Mo at an W site in a-Ru46W28N26, averaged over sites by DFT (r2SCAN) (remark: not checked against measurements; a learned potential made the glass; only 2 sites gave a value; sites were chosen for an easy hop of the host's atom) -> binding energy to a neighboring W vacancy (positive = attractive) -0.05 eV, barrier to jump into a neighbouring W vacancy 1.09 eV, Q − Q_self for the vacancy hop, with W as the self-diffusing atom (barrier difference less binding) -0.16 eV